We ran DFT (r2SCAN) on monoclinic YLuTa2O8 (space group C2, #5) (+2.4% biaxial strain in the (001) plane) and found that its d_max from Y to its first coordination shell is 2.471 Å and its ε⊥ (normal to the (001) plane) is -2.070 %.
When rhombohedral ordered Si2.5Ge0.5C2 (space group R3m, #160) (at 4 GPa) is calculated with DFT (r2SCAN) (remark: doubtful: the cell's symmetry or starting geometry may have kept it from a lower structure), the density of states N(E) averaged over approximately EF ± 0.2 eV is 0.209 states/eV per atom.
We ran DFT (PBE) on monoclinic ordered Mg0.2Zn0.8O (space group Cm, #8) (-1.2% biaxial strain in the (100) plane) and found that its a is 10.84 Å, its unit cell dimension b is 3.237 Å, its c-axis length is 7.904 Å, its crystallographic density Dx is 4.979 g/cm^3, its nearest-neighbor distance averaged over all atoms is 1.987 Å and its minimum first-shell distance around Zn is 1.991 Å.
We ran hybrid DFT (HSE06) on orthorhombic ordered Ba0.5Sr0.5ZnOS (space group Amm2, #38) and found that its calculated minimum direct band gap is 3.791 eV.